Calculated properties

r2SCAN+rVV10 with HSE06 band edges run on La₁₀Se₁₉ [P4₂/n], bromine replacing selenium (Br_Se), site 2a at 0.25 0.25 0.25 finished: E(0/1+) - E_VBM = 1.04 eV, donor ionization energy (0/1+) = 0.01 eV
HSE run on 4H-carborundum [P6₃mc], chlorine–carbon complex (Cl_C–C_Si) (remark: C_Si–Cl_C(-1) can rearrange into a lower defect; C_Si–Cl_C can rearrange into a lower defect) finished: pair binding energy (isolated defects minus complex) for Fermi energy at the conduction band edge = 2.43 eV
r²SCAN run on (211)-oriented spinel indium zinc sulfide surface, terminated by a half-occupied layer of InS₂ over ZnInS₂, from the bulk band edges finished: EA = 5.51 eV
HSE run on cubic indium(III) phosphide [F-43m], magnesium–cadmium complex (Mg_In–Cd_In) finished: pair binding energy (isolated defects minus complex) for Cd_In′ + Mg_In′ + h⁺ → (Cd_In–Mg_In)′ = -0.03 eV, pair binding energy (isolated defects minus complex) for Cd_In′ + Mg_In′ → (Cd_In–Mg_In)′′ = -0.30 eV
HSE run on cubic Y2O3 [Ia-3], Zn on Y's site (remark: some electrons of Zn_Y(-3) may be the host's own) finished: metastable E(3-/2-) - E_VBM = 5.13 eV, metastable E_CBM - E(3-/2-) = 0.52 eV
r2SCAN with HSE06 band edges run on In3GaO6 [R-3], In vacancy finished: E(0/1+) - E_VBM = 1.36 eV, donor ionization energy (0/1+) = 1.64 eV, E(3-/2-) - E_VBM = 2.09 eV, E_CBM - E(3-/2-) = 0.91 eV
r2SCAN with HSE06 band edges run on InGeO₃ [P-31m], vacancy on the oxygen sublattice (V_O) finished: ZPL of the conduction-band-to-defect transition (initial charge state +1) = 1.50 eV, reorganisation energy λ for electron capture by a centre of charge +1 = 0.82 eV, avg. phonon energy (e⁻ capture at q = +1) = 44 meV, HR factor S, lower limit (e⁻ capture, charge state +1) = 18.7, classical CC-diagram barrier to nonradiative electron trapping by a defect of charge +1 = 0.14 eV, PL peak position for radiative electron capture by the +1 charge state = 0.68 eV
HSE run on BeSnAsP [I2₁2₁2₁], vacancy on the arsenic sublattice (V_As) finished: E(0/1+) - E_VBM = 0.52 eV, donor ionization energy (0/1+) = 0.86 eV, acceptor ionization energy (1-/0) = 0.88 eV, E_CBM - E(1-/0) = 0.50 eV
HSE run on (110)-oriented ZnGaON surface [Pca2₁], terminated by GaN over ZnO, from the bulk band edges finished: E_vac − E_VBM = 6.64 eV
r2SCAN with HSE06 band edges run on Mg₆SeS₅ [C2/m], antisite selenium on the sulfur sublattice (Se_S), site 4g at 0 0.33 0, in the growth that favours it most finished: defect formation energy at mid-gap = 0.03 eV
r2SCAN+rVV10 with HSE06 band edges run on Bi6WO12 [R-3], Sn on Bi's site, in the growth that favours it most finished: defect formation energy at mid-gap = 1.08 eV
r2SCAN+rVV10 with HSE06 band edges run on Cu₂Al₂Te₃Se [C2], antisite copper on the aluminum sublattice (Cu_Al) (remark: further charges may be stable) finished: number of unpaired electrons in the -1 charge state = 1, number of unpaired electrons in the -2 charge state = 0.00
r2SCAN+rVV10 with HSE06 band edges run on Mg₂HgTe₃ [Cc] finished: Fermi-level limit for hole doping measured upward from the top of the valence band = 0.27 eV, n-type Fermi-level limit below the conduction band edge = 0.29 eV
r²SCAN run on Fe3Si [Fm-3m], dilute B solute on Si's site (remark: with a chemical potential of -0.62 eV for the replaced atom) finished: heat of solution with respect to the pure elemental solute = 1.15 eV
r2SCAN+rVV10 run on C12H12Dy2N2O16 [P-1], (101) surface, ending in half a plane of H over O, from the bulk band edges (remark: 4f levels left out) finished: E_vac − E_VBM = 7.04 eV
r²SCAN run on ScHfCoIr [F-43m] finished: magnetic polarization J = 0.18 T, spin polarization P at the Fermi energy = 69 %
HSE run on cubic gallium(III) phosphide, magnesium–cadmium complex (Mg_Ga–Cd_Ga) finished: pair binding energy (isolated defects minus complex) for Fermi energy at the valence band edge = 0.20 eV, pair binding energy (isolated defects minus complex) for Fermi energy at mid-gap = -0.35 eV, pair binding energy (isolated defects minus complex) for Fermi energy at the conduction band edge = -0.35 eV, pair binding energy (isolated defects minus complex) for neutral pair from neutral constituents = 0.20 eV
r2SCAN+rVV10 run on HfTi2Se6 [P-31m] finished: E_vac − E_CBM (monolayer) = 5.38 eV, layer thickness between outermost atomic planes = 3.06 Å, layer strain upon isolation from the bulk = 0.0 %, d_interlayer (bulk) = 6.12 Å, minimum interatomic separation between neighbouring layers = 3.63 Å
r2SCAN+U run on Ba2MnTeO6 [Fm-3m] finished: magnetization M = 0.00 μ_B/atom
r2SCAN+U+rVV10 run on Rb3Ti2Cl9 [Cmc21], (021) surface, ending in Cl over Rb finished: averaged surface energy E_surf = 0.24 J/m^2, energy of occupied surface states above the valence band maximum = 0.36 eV, unoccupied surface-state position below the conduction band edge = 0.29 eV, mean direction-averaged surface stress (tensile positive) = -0.1 N/m
r²SCAN run on (010)-oriented Ba₃Te₄O₁₁ surface [P-1], terminated by Ba over O, from the bulk band edges finished: EA = 1.14 eV
DD-RSH-CAM run on TmOI (thulium oxide iodide) [P4/nmm], nitrogen replacing oxygen (N_O) (remark: further charges may be stable; 4f levels left out) finished: E(0/1+) - E_VBM = 0.68 eV, donor ionization energy (0/1+) = 4.30 eV, acceptor ionization energy (1-/0) = 0.96 eV, E_CBM - E(1-/0) = 4.02 eV
r2SCAN+rVV10 run on (100)-oriented As₂SeS₂ surface [P2₁/c], terminated by S over As, from the bulk band edges finished: EA = 4.35 eV
r2SCAN+rVV10 run on NiSe₂Cl [C2/m] finished: layer thickness between outermost atomic planes = 4.72 Å, d_interlayer (bulk) = 6.06 Å, minimum interatomic separation between neighbouring layers = 3.29 Å